Computed values

## amorphous GeSiSbTe (atomic ratio Ge:Si:Sb:Te = 6:23:6:65)
r²SCAN with HSE06's shift results
remark: a learned potential made the glass
n (λ = 1550 nm): 3.340

## amorphous Co48Fe30Nb11P11
DFT-r2SCAN results
remark: a learned potential made the glass
mass per unit volume: 8.103 g cm⁻³
CN_avg: 12.4
average distance between bonded atoms: 2.581 Å
formation energy E$_f$: -0.0604 eV atom⁻¹

## amorphous GeSiTe (atomic ratio Ge:Si:Te = 12:30:58)
r²SCAN with HSE06's shift results
remark: a learned potential made the glass; this method failed a lab check: Tauc gap, between like materials
computed Tauc gap energy E$_T$: 1.10 eV

## amorphous Al39Ba25Zr20Si16 oxide
DFT-r2SCAN results
remark: a learned potential made the glass
static dielectric constant: 13.4

## amorphous Zr$_{18.8}$Si$_{8.1}$Nb$_{5.5}$O$_{67.6}$
r²SCAN with HSE06's shift results
remark: a learned potential made the glass
computed Tauc gap energy E$_T$: 4.58 eV
n (λ = 633 nm): 2.057

## amorphous Zr$_{18.3}$Ti$_{11.9}$La$_{3.7}$O$_{66}$
DFT-r2SCAN results
remark: a learned potential made the glass
static dielectric constant: 24.1

## amorphous In$_{23.9}$Sn$_{8.4}$Zn$_{7.6}$O$_{60.2}$
r²SCAN+rVV10 results
remark: a learned potential made the glass
mass per unit volume: 6.566 g cm⁻³
E: 107 GPa
average cation coordination number: 5.39
average distance between bonded atoms: 2.112 Å
formation energy E$_f$: -1.73 eV atom⁻¹

## amorphous Hf$_{19}$Zr$_{11.8}$Sr$_{3.8}$O$_{65.4}$
r²SCAN with HSE06's shift results
remark: a learned potential made the glass
computed Tauc gap energy E$_T$: 5.22 eV
n (λ = 633 nm): 2.096

## amorphous Ag8Sb5Te87
r²SCAN+rVV10 results
remark: a learned potential made the glass
mass per unit volume: 6.096 g cm⁻³
E: 23.3 GPa
CN_avg: 2.78
average distance between bonded atoms: 2.877 Å
formation energy E$_f$: 0.0949 eV atom⁻¹

## amorphous Al$_{26}$Bi$_{14}$O$_{60}$
r²SCAN with HSE06's shift results
remark: a learned potential made the glass
computed Tauc gap energy E$_T$: 3.88 eV
n (λ = 633 nm): 2.022

## amorphous Hf50Sr50 oxynitride with 38% N
DFT-r2SCAN results
remark: a learned potential made the glass
static dielectric constant: 15.7

## amorphous Zn$_{31.5}$Ga$_{9.3}$In$_{5.6}$O$_{53.7}$
r²SCAN with HSE06's shift results
remark: a learned potential made the glass
n (λ = 633 nm): 2.026

## amorphous GaGeTe (atomic ratio Ga:Ge:Te = 22:31:47)
DFT-r2SCAN results
remark: a learned potential made the glass
static dielectric constant: 21.2

## amorphous Si$_{31}$Zr$_{2.3}$O$_{66.7}$
r²SCAN+rVV10 results
remark: a learned potential made the glass
mass per unit volume: 2.414 g cm⁻³
E: 66.2 GPa
average cation coordination number: 4.07
average distance between bonded atoms: 1.652 Å
formation energy E$_f$: -3.00 eV atom⁻¹

## amorphous GeAsSe (atomic ratio Ge:As:Se = 27:34:39)
r²SCAN+rVV10 results
remark: a learned potential made the glass
mass per unit volume: 4.656 g cm⁻³
E: 26.2 GPa
CN_avg: 2.88
average distance between bonded atoms: 2.444 Å
formation energy E$_f$: -0.0535 eV atom⁻¹

## amorphous Al$_{8.7}$Hf$_{8.4}$Ta$_{7.7}$Nb$_{7.4}$O$_{67.7}$
r²SCAN+rVV10 results
remark: a learned potential made the glass
mass per unit volume: 6.202 g cm⁻³
E: 110 GPa
average cation coordination number: 5.53
average distance between bonded atoms: 1.974 Å
formation energy E$_f$: -3.19 eV atom⁻¹